Calculated properties

When a two-dimensional (2D) nanosheet of GeSSe (on the lattice of SnSSe) is calculated with LDA, the mean nearest-neighbour distance is 2.484 Å, the distance between the outermost atomic planes is 2.890 Å and the mean distance d_avg of the 6 nearest atoms from the Ge site is 2.535 Å.